Simulation summary

C-doped AlSb (F-43m, 5.4×10²⁰ cm⁻³, 3.12% of Al sites substituted) (neutral dopants in a periodic supercell, lattice constants fixed at the undoped r2SCAN+rVV10 values, without SOC) was studied in TASK on r2SCAN geometries (remark: not checked against measurements), where its host-core-aligned shift of the valence band maximum (VBM) with doping equals 0.019 eV, its fraction of spectral weight preserved at the valence band edge equals 97 %, its carbon character of the valence band edge equals 0.6 %, its VBM spin splitting (minority − majority) equals 0.016 eV, its change in CBM energy due to doping, with the host atom cores as reference equals -0.057 eV and its retained spectral weight at the conduction band minimum (CBM) equals 59 %.
gas-phase ligand exchange between HfH3F and SiH4 to form HfH4 and SiH3F was studied in ωB97M-V//ωB97X-D3(BJ) (remark: not checked against measurements), where its ΔH_rxn at 298 K equals 129.0 kJ mol⁻¹, its reaction Gibbs energy Δ_rG at 100 °C and 1 bar equals 129.1 kJ mol⁻¹, its reaction Gibbs energy Δ_rG at 200 °C and 1 bar equals 129.2 kJ mol⁻¹, its reaction Gibbs energy Δ_rG at 300 °C and 1 bar equals 129.3 kJ mol⁻¹ and its reaction Gibbs energy Δ_rG at 400 °C and 1 bar equals 129.4 kJ mol⁻¹.
Within HSE06 on r2SCAN+rVV10 geometries, a single GaSe-type InS layer on a single ZrSe2 layer in parallel orientation and AbC AbbA registry (stacking order: bottom → top, anions: uppercase, in-plane lattices: strained to match) (remark: not checked against measurements) is found to have a zone-center VBM energy with the top-side vacuum level set to zero of -6.299 eV, a VBM weight on layer 1 from the bottom of 100 %, a VBM weight on layer 2 from the bottom of 0.00 %, an E_CBM(M) − E_vac (top side) of -5.000 eV, a wavefunction weight on layer 1 from the bottom at the conduction band edge E_c of 99 % and a wavefunction weight on layer 2 from the bottom at the conduction band edge E_c of 1 %.
the aqueous cleavage of the Si-Si bond of SiH2F-SiH3 (a cluster model of silicon) by OH⁻ (3 further explicit waters, etchant at 1 mol/L, associative path) was studied in PBE0-D3(BJ)/SMD//B3LYP-D4 (remark: this method missed its lab check; the change with temperature is unreliable; rough, as its top isn't a saddle), where its log10 k (Eyring, per bond, k in s⁻¹, 80 °C, 1 M etchant) equals 6.7.